First-principles data

## CuPd<sub>8</sub>La<sub>3</sub> in Cm, #8, neutral La vacancy (VLa) (next to 1 Cu, 3 La and 12 Pd), simulation box of 36 atoms
r2SCAN+SOC results
electronic DOS in a window of about ±0.4 eV centered on the Fermi energy: 0.439 states/eV per atom

## Co<sub>4</sub>FeCr in P-1, #2
PBEsol results
remark: doubtful
electronic DOS in a window of about ±0.4 eV centered on the Fermi energy: 1.301 states/eV per atom
spin polarization near the Fermi level: 3.34 %
maximum local spin moment: 1.165 Bohr magnetons
mixing energy relative to CrCo<sub>2</sub> and FeCo<sub>2</sub> in the Cmcm structure: -19.21 meV per atom

## AuPtTi<sub>6</sub> in Pm-3, #200, Pd substituting for Au (PdAu), on 1 of 4 sublattice sites
r2SCAN+SOC results
substitutional energy: 0.32 eV

## TiCu2Al in Fm-3m, Ru substituting for Ti, 1 in 8
AM05 results
electronic DOS in a window of about ±0.4 eV centered on the Fermi energy: 0.546 states/eV per atom

## Fe8Co2Si in C2/m
HISS results
magnetic moment: 2.38 μB per atom

## SnLi<sub>2</sub>GeS<sub>4</sub> in Cm, #8, Ga substituting for Sn (GaSn), on 1 of 4 sublattice sites
WC results
theoretical energy of the lowest unoccupied state relative to the highest occupied state: 0.000 eV

## In<sub>2</sub>PdLa, slab model of the (001) surface, thickness of about 11 Å, with substitution of the outermost In by Cd
PBEsol results
WF: 3.90 eV

## OsCeSi<sub>3</sub> in I4mm, #107, (100) face, 10.4-Å-thick slab
r2SCAN+rVV10 results
WF: 4.29 eV

## AlRh<sub>5</sub>Ti<sub>4</sub> in P4/mmm, #123
PBEsol results
formation energy: -0.83 eV/atom

## alpha-V<sub>2</sub>Cu<sub>3</sub>O<sub>8</sub> in P-1, #2, Br substituting for O (Br<sub>O</sub>) (site 2 of 4), on 1 of 16 sublattice sites
r2SCAN+D3(BJ)-ATM results
remark: doubtful: it includes the strain energy of another functional's geometry
substitutional energy: 2.41 eV

## wolframite-type TaInO<sub>4</sub>, Mo substituting for Ta (MoTa), on 1 of 4 sublattice sites
DD-r2SCANH results
remark: doubtful
theoretical widest band gap in the vicinity of the Fermi level: 2.577 eV

## BiNa<sub>3</sub> in P-3c1, #165, Si substituting for Bi (SiBi), on 1 of 6 sublattice sites
SCAN+rVV10 results
remark: doubtful: it includes the strain energy of another functional's geometry
substitutional energy: 2.41 eV

## Cu<sub>6</sub>CaSb<sub>4</sub> in P3, #143, neutral Sb vacancy (VSb) (9-fold site), 33-atom cell, chemical potentials of the pure elements
HSE06 results
remark: doubtful: it includes the strain energy of another functional's geometry
defect formation energy: 1.09 eV

## Nb6RhNi in Pm-3, neutral Ni-on-Rh antisite, 32-atom cell
PBEsol results
electronic DOS in a window of about ±0.4 eV centered on the Fermi energy: 1.025 states/eV per atom

## BeZnHg3Te5 in P1
SevenNet-l3i5 (machine-learned potential) results
average volume per atom: 32.2 Å³/atom

## wurtzite-stannite Cu2HgGeS4 in Pmn21
HSE06 results
theoretical widest band gap in the vicinity of the Fermi level: 1.192 eV
theoretical energy of the lowest unoccupied state relative to the highest occupied state: 1.192 eV
observed: band gap = 1.6 eV (high-temperature orthorhombic)

## In<sub>2</sub>S<sub>3</sub> in Fddd, #70, neutral In vacancy (VIn) (site 1 of 2), simulation box of 40 atoms
AM05 results
theoretical widest band gap in the vicinity of the Fermi level: 0.415 eV
theoretical energy of the lowest unoccupied state relative to the highest occupied state: 0.000 eV
observed: undoped In2S3 (β, I41/amd): band gap = 2.1 eV (indirect)

## Rh<sub>7</sub>Y in Fm-3m, #225, neutral Rh vacancy (VRh) (next to 12 Rh), supercell of 32 atoms, under yttrium-rich conditions
LDA results
remark: doubtful: it includes the strain energy of another functional's geometry
defect formation energy: 3.09 eV

## GaIn<sub>2</sub>PSb<sub>2</sub> in I-4m2, #119, neutral Ga vacancy (VGa), 30-atom cell, chemical potentials of the pure elements
r2SCAN+D3(BJ) results
defect formation energy: 2.58 eV

## Zn<sub>2</sub>CuMn in Pmmm, #47
PBEsol results
remark: doubtful: the cells may differ in a second way, such as a distortion that only some of them made, so their differences needn't come from the stated change
electronic DOS in a window of about ±0.4 eV centered on the Fermi energy: 0.505 states/eV per atom
spin polarization near the Fermi level: -22.77 %
maximum local spin moment: 2.660 Bohr magnetons

## Ba2Au3Zn4Al in P-4m2, neutral Al vacancy, 40-atom cell, from the pure elements
PBEsol results
defect formation energy: 0.98 eV

## Ni<sub>2</sub>Sc<sub>2</sub>Si in C2/c, #15
PBEsol results
formation energy: -0.75 eV/atom

## Ni<sub>3</sub>CuCa<sub>4</sub>Si<sub>8</sub> in C2/m, #12
PBEsol results
mean separation ⟨d⟩ between nickel and its 6 closest neighbors: 2.319 Å
mean separation ⟨d⟩ between copper and its 6 closest neighbors: 2.368 Å

## PbHgSr in P6<sub>3</sub>mc, #186
r2SCAN results
remark: doubtful
electronic DOS in a window of about ±0.2 eV centered on the Fermi energy: 0.206 states/eV per atom